{"compound": "fourth transition state in the aqueous cleavage of the Ge-O bond of Ge(OH)2F-OSiH3 (a cluster model of SiGe's oxide) by OH⁻", "system": "3 further explicit waters, etchant at 1 mol/L, associative path; at this point: Ge-O breaks", "method": "ωB97M-V/SMD//B3LYP-D4", "Ge-O Wiberg bond order (bond to the leaving group)": 0.09, "intrinsic atomic orbital charge on the central Ge [e]": 1.80, "intrinsic atomic orbital charge on the leaving O [e]": -1.04}